DFT results

Crystal; Symmetry; Functional; Maximum local magnetic moment [μ_B]; net magnetization [T]; Fermi-level spin polarization magnitude [%]; Energy advantage of parallel spin alignment over the best alternative arrangement [meV per magnetic atom]; measured
hcp elemental iron; P63/mmc; r²SCAN; 2.87; 2.65; 74; 109.7; "Fe (Im-3m): saturation magnetisation 2.154 T (293 K); Fe (fcc, Fm-3m): ordered moment 0.7 μB (for Fe, metastable fcc phase)"